Computed values

Calculations on Ca2Pd4CuSb3 [P-4m2] with r2SCAN yield an imaginary part of the interband dielectric function at 3 eV of 7.5 and an imaginary part of the interband dielectric function at 5 eV of 6.1.

With r2SCAN, we obtain for Ti2WSn [P4/mmm] an imaginary part of the interband dielectric function at 0.5 eV of 42, an imaginary part of the interband dielectric function at 0.75 eV of 36, an imaginary part of the interband dielectric function at 1 eV of 31, an imaginary part of the interband dielectric function at 1.25 eV of 33, an imaginary part of the interband dielectric function at 1.5 eV of 32 and an imaginary part of the interband dielectric function at 2 eV of 26.

Calculations on MgNi6Ga5 [Cmmm] with r2SCAN yield an imaginary part of the interband dielectric function at 0.5 eV of 69, an imaginary part of the interband dielectric function at 0.75 eV of 15, an imaginary part of the interband dielectric function at 1 eV of 6.9, an imaginary part of the interband dielectric function at 1.25 eV of 6.6, an imaginary part of the interband dielectric function at 1.5 eV of 7.2 and an imaginary part of the interband dielectric function at 2 eV of 9.0.

Calculations on La2PdPtGe4 [Amm2] with r2SCAN yield an imaginary part of the interband dielectric function at 3 eV of 12 and an imaginary part of the interband dielectric function at 5 eV of 8.4.